{"compound": "K2MgH4", "space_group": "I4/mmm, no. 139", "method": "DFT-r2SCAN", "highest phonon frequency [cm-1]": 1358, "highest longitudinal phonon frequency at gamma [cm-1]": 1249, "mean phonon frequency [cm-1]": 534, "Debye temperature of the mean phonon frequency [K]": 1025, "widest phonon gap [cm-1]": 181, "zero point energy [meV/atom]": 99.4}
{"compound": "Co2Mn3O8", "space_group": "Pmn21", "method": "r2SCAN+U", "highest phonon frequency [cm-1]": 722, "mean phonon frequency [cm-1]": 411, "Debye temperature of the mean phonon frequency [K]": 788, "widest phonon gap [cm-1]": 0, "zero point energy [meV/atom]": 76.3, "isochoric specific heat at 298 K [J/(g K)]": 0.565}
{"compound": "SrGe4O9", "space_group": "P321, no. 150", "method": "DFT-r2SCAN", "highest phonon frequency [cm-1]": 927, "highest longitudinal phonon frequency at gamma [cm-1]": 920, "mean phonon frequency [cm-1]": 409, "Debye temperature of the mean phonon frequency [K]": 784, "widest phonon gap [cm-1]": 45, "zero point energy [meV/atom]": 76.0}
{"compound": "ScTaO4", "space_group": "P2_1/c, no. 14", "method": "DFT-r2SCAN", "highest phonon frequency [cm-1]": 865, "mean phonon frequency [cm-1]": 371, "Debye temperature of the mean phonon frequency [K]": 712, "widest phonon gap [cm-1]": 22, "zero point energy [meV/atom]": 69.0, "isochoric specific heat at 298 K [J/(g K)]": 0.389}
{"compound": "Cs2HgPdCl6", "space_group": "I4/mmm, no. 139", "method": "r2SCAN+rVV10", "highest phonon frequency [cm-1]": 340, "highest longitudinal phonon frequency at gamma [cm-1]": 340, "mean phonon frequency [cm-1]": 125, "Debye temperature of the mean phonon frequency [K]": 240, "widest phonon gap [cm-1]": 86, "zero point energy [meV/atom]": 23.3}
{"compound": "LiCaGaN2", "space_group": "P2_1/c, no. 14", "method": "DFT-r2SCAN", "highest phonon frequency [cm-1]": 684, "highest longitudinal phonon frequency at gamma [cm-1]": 684, "mean phonon frequency [cm-1]": 365, "Debye temperature of the mean phonon frequency [K]": 700, "widest phonon gap [cm-1]": 0, "zero point energy [meV/atom]": 67.8}
{"compound": "HfCoAs", "space_group": "Pnma", "method": "DFT-r2SCAN", "remark": "may be too low, without LO-TO splitting", "highest phonon frequency [cm-1]": 286}
{"compound": "orthorhombic NaNH2", "method": "DFT-r2SCAN", "highest phonon frequency [cm-1]": 3457}
{"compound": "CaPtSbO6", "space_group": "P-31c", "method": "DFT-r2SCAN", "remark": "may be too low, without LO-TO splitting", "highest phonon frequency [cm-1]": 670}
{"compound": "Sr3NF3", "space_group": "Pm-3m, no. 221", "method": "DFT-r2SCAN", "highest phonon frequency [cm-1]": 449, "highest longitudinal phonon frequency at gamma [cm-1]": 448, "mean phonon frequency [cm-1]": 195, "Debye temperature of the mean phonon frequency [K]": 374, "widest phonon gap [cm-1]": 0, "zero point energy [meV/atom]": 36.2}
{"compound": "SrRh2(P2O7)2", "space_group": "P-1, no. 2", "method": "DFT-r2SCAN", "highest phonon frequency [cm-1]": 1240, "highest longitudinal phonon frequency at gamma [cm-1]": 1230, "mean phonon frequency [cm-1]": 508, "Debye temperature of the mean phonon frequency [K]": 974, "widest phonon gap [cm-1]": 158, "zero point energy [meV/atom]": 94.4}
{"compound": "Cs2PdCl4", "space_group": "P4/mmm, no. 123", "method": "r2SCAN+rVV10", "highest phonon frequency [cm-1]": 326, "highest longitudinal phonon frequency at gamma [cm-1]": 326, "mean phonon frequency [cm-1]": 135, "Debye temperature of the mean phonon frequency [K]": 258, "widest phonon gap [cm-1]": 70, "zero point energy [meV/atom]": 25.0}
{"compound": "CuFeP2O7", "space_group": "P1, no. 1", "method": "r2SCAN+U", "remark": "may be too low, without LO-TO splitting", "highest phonon frequency [cm-1]": 1145}
{"compound": "YMgAl", "space_group": "P-62m, no. 189", "method": "DFT-r2SCAN", "highest phonon frequency [cm-1]": 330, "mean phonon frequency [cm-1]": 190, "Debye temperature of the mean phonon frequency [K]": 365, "widest phonon gap [cm-1]": 0, "zero point energy [meV/atom]": 35.4, "isochoric specific heat at 298 K [J/(g K)]": 0.494}
{"compound": "PbFCl-type ZrOS", "method": "DFT-r2SCAN", "highest phonon frequency [cm-1]": 647, "highest longitudinal phonon frequency at gamma [cm-1]": 642, "mean phonon frequency [cm-1]": 315, "Debye temperature of the mean phonon frequency [K]": 604, "widest phonon gap [cm-1]": 0, "zero point energy [meV/atom]": 58.5}
{"compound": "CsAg(NO3)2", "space_group": "C2/m, no. 12", "method": "DFT-r2SCAN", "highest phonon frequency [cm-1]": 1516, "highest longitudinal phonon frequency at gamma [cm-1]": 1516, "mean phonon frequency [cm-1]": 473, "Debye temperature of the mean phonon frequency [K]": 908, "widest phonon gap [cm-1]": 480, "zero point energy [meV/atom]": 88.0}
{"compound": "NiTa2Te2O10", "space_group": "P-1, no. 2", "method": "r2SCAN+U", "highest phonon frequency [cm-1]": 877, "highest longitudinal phonon frequency at gamma [cm-1]": 877, "mean phonon frequency [cm-1]": 362, "Debye temperature of the mean phonon frequency [K]": 694, "widest phonon gap [cm-1]": 13, "zero point energy [meV/atom]": 67.3}
{"compound": "CuMgP2O7", "space_group": "P-1, no. 2", "method": "DFT-r2SCAN", "highest phonon frequency [cm-1]": 1248, "highest longitudinal phonon frequency at gamma [cm-1]": 1248, "mean phonon frequency [cm-1]": 502, "Debye temperature of the mean phonon frequency [K]": 964, "widest phonon gap [cm-1]": 189, "zero point energy [meV/atom]": 93.4}
{"compound": "WMn2B4", "space_group": "Immm, no. 71", "method": "DFT-r2SCAN", "highest phonon frequency [cm-1]": 827, "mean phonon frequency [cm-1]": 441, "Debye temperature of the mean phonon frequency [K]": 847, "widest phonon gap [cm-1]": 107, "zero point energy [meV/atom]": 82.1, "isochoric specific heat at 298 K [J/(g K)]": 0.354}
{"compound": "Ga2SiO4F2", "space_group": "Pnma, no. 62", "method": "DFT-r2SCAN", "highest phonon frequency [cm-1]": 999, "highest longitudinal phonon frequency at gamma [cm-1]": 999, "mean phonon frequency [cm-1]": 433, "Debye temperature of the mean phonon frequency [K]": 830, "widest phonon gap [cm-1]": 177, "zero point energy [meV/atom]": 80.5}
{"compound": "cubic SnO2", "space_group": "Pa-3, no. 205", "method": "DFT-r2SCAN", "highest phonon frequency [cm-1]": 693, "highest longitudinal phonon frequency at gamma [cm-1]": 693, "mean phonon frequency [cm-1]": 382, "Debye temperature of the mean phonon frequency [K]": 733, "widest phonon gap [cm-1]": 76, "zero point energy [meV/atom]": 71.1, "experiment": "SnO2 (rutile, P42/mnm): Debye temperature = 554.8 K (298 K, from elastic constants, Hill average of measured single-crystal constants)"}
{"compound": "La2NiAlO6", "space_group": "C2/m, no. 12", "method": "r2SCAN+U", "highest phonon frequency [cm-1]": 728, "mean phonon frequency [cm-1]": 338, "Debye temperature of the mean phonon frequency [K]": 648, "widest phonon gap [cm-1]": 0, "zero point energy [meV/atom]": 62.8, "isochoric specific heat at 298 K [J/(g K)]": 0.426}
{"compound": "CdBeS2", "space_group": "Pna21", "method": "DFT-r2SCAN", "highest phonon frequency [cm-1]": 589, "highest longitudinal phonon frequency at gamma [cm-1]": 589, "mean phonon frequency [cm-1]": 277, "Debye temperature of the mean phonon frequency [K]": 532, "widest phonon gap [cm-1]": 120, "zero point energy [meV/atom]": 51.6}
{"compound": "BaO", "space_group": "P6_3/mmc, no. 194", "method": "r2SCAN+rVV10", "highest phonon frequency [cm-1]": 431, "highest longitudinal phonon frequency at gamma [cm-1]": 431, "mean phonon frequency [cm-1]": 178, "Debye temperature of the mean phonon frequency [K]": 342, "widest phonon gap [cm-1]": 0, "zero point energy [meV/atom]": 33.2, "experiment": "BaO (NaCl type, Fm-3m): Debye temperature = 291 K (from elastic constants); BaO (cubic, Fm-3m): zone-centre LO phonon = 425 cm⁻¹"}
{"compound": "Ba3YRhO6", "space_group": "R-3c, no. 167", "method": "DFT-r2SCAN", "highest phonon frequency [cm-1]": 562, "highest longitudinal phonon frequency at gamma [cm-1]": 562, "mean phonon frequency [cm-1]": 270, "Debye temperature of the mean phonon frequency [K]": 518, "widest phonon gap [cm-1]": 0, "zero point energy [meV/atom]": 50.2}
{"compound": "Sr2Co(SeO3)3", "space_group": "P-1, no. 2", "method": "r2SCAN+U", "highest phonon frequency [cm-1]": 849, "highest longitudinal phonon frequency at gamma [cm-1]": 846, "mean phonon frequency [cm-1]": 330, "Debye temperature of the mean phonon frequency [K]": 633, "widest phonon gap [cm-1]": 183, "zero point energy [meV/atom]": 61.4}
{"compound": "AgCu2TaS4", "space_group": "P-42m, no. 111", "method": "DFT-r2SCAN", "highest phonon frequency [cm-1]": 414, "mean phonon frequency [cm-1]": 198, "Debye temperature of the mean phonon frequency [K]": 380, "widest phonon gap [cm-1]": 124, "zero point energy [meV/atom]": 36.9, "isochoric specific heat at 298 K [J/(g K)]": 0.333}
{"compound": "CrPSe2S2", "space_group": "C2/m, no. 12", "method": "r2SCAN+rVV10", "highest phonon frequency [cm-1]": 597, "highest longitudinal phonon frequency at gamma [cm-1]": 597, "mean phonon frequency [cm-1]": 238, "Debye temperature of the mean phonon frequency [K]": 456, "widest phonon gap [cm-1]": 79, "zero point energy [meV/atom]": 44.2}
{"compound": "Sr2Sb2O7 weberite", "method": "DFT-r2SCAN", "highest phonon frequency [cm-1]": 787, "mean phonon frequency [cm-1]": 348, "Debye temperature of the mean phonon frequency [K]": 668, "widest phonon gap [cm-1]": 35, "zero point energy [meV/atom]": 64.8, "isochoric specific heat at 298 K [J/(g K)]": 0.399}
{"compound": "ZnSiP", "space_group": "C2/m, no. 12", "method": "DFT-r2SCAN", "remark": "may be too low, without LO-TO splitting", "highest phonon frequency [cm-1]": 494}
{"compound": "MnFe7", "space_group": "I4/mmm, no. 139", "method": "DFT-r2SCAN", "highest phonon frequency [cm-1]": 295, "mean phonon frequency [cm-1]": 201, "Debye temperature of the mean phonon frequency [K]": 386, "widest phonon gap [cm-1]": 0, "zero point energy [meV/atom]": 37.4, "isochoric specific heat at 298 K [J/(g K)]": 0.412}
{"compound": "C4H8Cl2CoO2", "space_group": "C2/c, no. 15", "method": "r2SCAN+rVV10", "highest phonon frequency [cm-1]": 3129, "mean phonon frequency [cm-1]": 1104, "Debye temperature of the mean phonon frequency [K]": 2118, "widest phonon gap [cm-1]": 1514, "zero point energy [meV/atom]": 205.3, "isochoric specific heat at 298 K [J/(g K)]": 0.800}